| formula | case | functional | remark | a_iso(¹⁷O) [MHz] | ¹⁷O anisotropic hfi parameter (A∥ − a)/2 [MHz] | ¹⁷O CQ [MHz] | atomic spin population (Voronoi partitioning) [electrons] |
|---|---|---|---|---|---|---|---|
| m-HfO2 | C on the O site neighboring Sn on the Hf site (C_O–Sn_Hf), charge +1, spin 1/2, on the O site with 3 Hf at a mean 2.08 Å, about C1 symmetry, nucleus: O with 3 Hf at 2.10 to 2.16 Å, 2.72 Å from the atom with the most spin | DD-PBE0 on HSE06 geometries | this charge is never the stable one | -12.1 | -5.45 | 1.22 | 0.036 |